Computed values

| Formula | Case | Functional | Remark | Result |
|---|---|---|---|---|
| clean Ru(0001) | N atom (in CH3N; bonded to C, and to 3 Ru of the surface) of the adsorbed product of the step NMe2* → NMe* + CH3* (earlier: NMe2 is adsorbed alone), adsorption density 0.99 nm⁻² | r2SCAN on r2SCAN+rVV10 geometries | the product may have lower forms | Bader charge of N (ground state) -1.02 e; Bader charge of N (with the core hole, counting its charge) -1.07 e; adsorbate's gain of Bader electrons with the core hole (which overstates the charge transfer) 0.92 |
| unmodified HfO₂(-111) in the monoclinic phase | ordered monolayer of the carboxylic acid C5H10O2 (R-COOH → RCOO* + H*, R = butyl, H* on a surface anion), 2.29 molecules/nm², 1 per cell | BEEF-vdW on rev-vdW-DF2 geometries | this kind of calculation missed its lab check; such changes were mostly too negative | change in work function on coating (the step in the vacuum level, with no band bending) -1.45 eV |